| Formula | Space group | Case | Functional | Remark | Result |
|---|---|---|---|---|---|
| Al2B3N4P | Imm2 | [001]–[100] shear strain: +1.12% | PBE | - | lowest zone-centre optic mode frequency (negative when imaginary) 209.1 cm^-1 |
| GeSiW | P3212 | +1.5% [0001] uniaxial strain | r2SCAN | - | avg. transverse strain ε_T -0.454 % |
| cubic palladium diselenide | - | - | PBE | - | density of states within about 0.4 eV of the Fermi energy 0.562 states/eV per atom |
| gold aluminum selenide (AuAlSe2) | Pmn21 | -1.2% [100] uniaxial strain | PBE+D3(BJ) | doubtful: the gap is so narrow that the bands may be inverted | electron effective mass m* 0.27 m_e |
| ordered InSe0.75S0.25 | P3m1 | - | PBE+D3(BJ) | - | electron effective mass m* 0.08 m_e |
| Ru-Co compound RuCo7 | P4/mmm | - | PBEsol | - | formation energy from the elements 0.10 eV per atom |
| Ni3S4 | Fd-3m | -2.4% biaxial strain in the (001) plane, other dimensions held | SevenNet-l3i5 (machine-learned potential) | - | strain energy 15.36 meV atom⁻¹; mean in-plane normal stress in the tension-positive convention -7.286 GPa |
| MgHg2Zn3Se6 | P31m | - | PET-OMat-S+D3(BJ) (machine-learned potential) | - | formation energy from the elements -0.56 eV per atom |
| RbPb2AsBr2 | P-6m2 | - | PBE | doubtful: the gap is so narrow that the bands may be crossed or inverted | theoretical band gap 0.13 eV |
| HgSiO3 | C2/m | at 2 GPa | PBE | - | mean atomic volume 11.9 Å^3/atom |
| AsClTe | - | free-standing 2D crystal | r2SCAN | - | formation energy from the elements -0.30 eV per atom |
| LiCaGaAs2 | P3m1 | -3.6% biaxial strain in the (0001) plane, other dimensions held | SevenNet-l3i5+D3(BJ) (machine-learned potential) | - | strain energy 21.68 meV atom⁻¹; mean in-plane normal stress in the tension-positive convention -5.244 GPa |